First-principles data

In experiments on Zr (P63/mmc), the electron–phonon coupling constant is 0.41 (empirical value).
Q: What does DFT (r2SCAN) give for ω-zirconium?
A: The plasma energy is 4.0 eV, the root mean square Fermi speed is 0.41 ×10⁶ m/s, the states of both spins at Fermi level is 0.84 per eV per atom, the electron phonon coupling lambda is 0.56, the transport electron phonon coupling is 0.56 and the phonon energy below which half of the transport coupling lies is 15 meV.

Task: estimate the r2SCAN+rVV10 result for orthorhombic Ag₂SnTe₃ (Cmc2₁) (at 300 K).
Answer: frequency below which heat is carried (50%) 20 cm-1 and frequency below which heat is carried (90%) 71 cm-1